Simulation summary

Task: estimate the r2SCAN with spin–orbit coupling result for LuInO3 (space group Pnma).
Answer: SOC-induced valence-band spin splitting 0.00 meV, linear spin-splitting coefficient for holes 0.00 eV Å, CB spin splitting 0.00 meV and CB spin-splitting coefficient α 0.00 eV Å

Q: What does r2SCAN with spin–orbit coupling give for ZnAl2Te2Se2 (space group C2)?
A: The SOC-induced valence-band spin splitting is 0.00 meV, the linear spin-splitting coefficient for holes is 0.11 eV Å, the CB spin splitting is 6 meV and the CB spin-splitting coefficient α is 0.23 eV Å.

Task: estimate the r2SCAN with spin–orbit coupling result for TlPb2Br5 (space group I4/mcm).
Answer: SOC-induced valence-band spin splitting 0.00 meV, linear spin-splitting coefficient for holes 0.00 eV Å, CB spin splitting 0.00 meV and CB spin-splitting coefficient α 0.00 eV Å

Task: estimate the r2SCAN with spin–orbit coupling result for BaIn2O4 (space group P2_1/c).
Answer: SOC-induced valence-band spin splitting 0.00 meV, linear spin-splitting coefficient for holes 0.00 eV Å, CB spin splitting 0.00 meV and CB spin-splitting coefficient α 0.00 eV Å

Q: What does r2SCAN with spin–orbit coupling give for C6H8Cu2Mo3N6O10 (space group P-1)?
A: The SOC-induced valence-band spin splitting is 0.00 meV, the linear spin-splitting coefficient for holes is 0.00 eV Å, the CB spin splitting is 0.00 meV and the CB spin-splitting coefficient α is 0.00 eV Å.

Q: What does r2SCAN with spin–orbit coupling give for C6H2N2S2 (space group P-1)?
A: The SOC-induced valence-band spin splitting is 0.00 meV, the linear spin-splitting coefficient for holes is 0.00 eV Å, the CB spin splitting is 0.00 meV and the CB spin-splitting coefficient α is 0.00 eV Å.

Q: What does r2SCAN with spin–orbit coupling give for AsClF2 (space group Ama2)?
A: The SOC-induced valence-band spin splitting is 0.00 meV, the linear spin-splitting coefficient for holes is 0.05 eV Å, the CB spin splitting is 9 meV and the CB spin-splitting coefficient α is 0.12 eV Å.

Task: estimate the r2SCAN with spin–orbit coupling result for KTh2V3O12 (space group C2/c).
Answer: SOC-induced valence-band spin splitting 0.00 meV, linear spin-splitting coefficient for holes 0.00 eV Å, CB spin splitting 0.00 meV and CB spin-splitting coefficient α 0.00 eV Å